DFT results

## intermediate in the aqueous cleavage of the Hf-N bond of Hf(NH2)3-NHHf(NH2)3 (a cluster model of a nitrogen-rich nitride of Hf) by HCl, 3 further explicit waters, etchant at 1 mol/L, its parts already together, a path on which the metal first binds the new group; at this point: with the bond whole and a new group other than water on the metal
ωB97M-V/SMD//B3LYP-D4 results
Wiberg index of the scissile Hf–N bond to the leaving group: 0.48
q_IAO(central Hf): 1.43 e
IAO charge on the leaving N: -0.95 e

## first transition state in the aqueous cleavage of the Hf-N bond of Hf(OH)3-NH2 (a cluster model of the oxidised surface of a nitride of Hf) by F⁻, 3 further explicit waters, etchant at 1 mol/L, a path on which the metal first binds the new group; at this point: Hf-F forms
ωB97M-V/SMD//B3LYP-D4 results
Wiberg index of the scissile Hf–N bond to the leaving group: 0.33
q_IAO(central Hf): 1.67 e
IAO charge on the leaving N: -0.80 e
Wiberg bond index (WBI) for the incipient Hf–F bond: 0.11

## first transition state in the aqueous cleavage of the Hf-N bond of Hf(OH)3-NHHf(OH)3 (a cluster model of the oxidised surface of a nitride of Hf) by F⁻, 3 further explicit waters, etchant at 1 mol/L, a path on which the metal first binds the new group; at this point: Hf-F forms and H transfer
ωB97M-V/SMD//B3LYP-D4 results
Wiberg index of the scissile Hf–N bond to the leaving group: 0.45
q_IAO(central Hf): 1.75 e
IAO charge on the leaving N: -0.99 e
Wiberg bond index (WBI) for the incipient Hf–F bond: 0.05

## second transition state in the aqueous cleavage of the Hf-N bond of Hf(OH)3-NH2 (a cluster model of the oxidised surface of a nitride of Hf) by HCl, 3 further explicit waters, etchant at 1 mol/L, its parts already together, a path on which the metal first binds the new group; at this point: Hf-N breaks and H transfer
ωB97M-V/SMD//B3LYP-D4 results
Wiberg index of the scissile Hf–N bond to the leaving group: 0.07
q_IAO(central Hf): 1.68 e
IAO charge on the leaving N: -0.84 e

## the second transition state in the aqueous cleavage of the Hf-N bond of Hf(OH)3-NHHf(OH)3 (a cluster model of the oxidised surface of a nitride of Hf) by HF2⁻, 3 further explicit waters, etchant at 1 mol/L, a path on which the metal first binds the new group; at this point: Hf-N breaks
ωB97M-V/SMD//B3LYP-D4 results
Wiberg index of the scissile Hf–N bond to the leaving group: 0.07
q_IAO(central Hf): 1.79 e
IAO charge on the leaving N: -0.97 e

## transition state in the aqueous cleavage of the Hf-N bond of Hf(NH2)3-NHHf(NH2)3 (a cluster model of a nitrogen-rich nitride of Hf) by OH⁻, 3 further explicit waters, etchant at 1 mol/L, hydrolysis; at this point: Hf-N breaks
ωB97M-V/SMD//B3LYP-D4 results
Wiberg index of the scissile Hf–N bond to the leaving group: 0.04
q_IAO(central Hf): 1.56 e
IAO charge on the leaving N: -1.02 e

## the second transition state in the aqueous cleavage of the Hf-N bond of Hf(OH)3-NH2 (a cluster model of the oxidised surface of a nitride of Hf) by HF2⁻, 3 further explicit waters, etchant at 1 mol/L, a path on which the metal first binds the new group; at this point: Hf-F forms
ωB97M-V/SMD//B3LYP-D4 results
Wiberg index of the scissile Hf–N bond to the leaving group: 0.36
q_IAO(central Hf): 1.79 e
IAO charge on the leaving N: -0.81 e
Wiberg bond index (WBI) for the incipient Hf–F bond: 0.06

## second intermediate in the aqueous cleavage of the Hf-N bond of Hf(OH)3-NH2 (a cluster model of the oxidised surface of a nitride of Hf) by H2O2 (keeping its O-O bond), 3 further explicit waters, etchant at 1 mol/L, a path on which the metal first binds the new group; at this point: with the bond whole and a new group other than water on the metal
ωB97M-V/SMD//B3LYP-D4 results
Wiberg index of the scissile Hf–N bond to the leaving group: 0.34
q_IAO(central Hf): 1.67 e
IAO charge on the leaving N: -0.79 e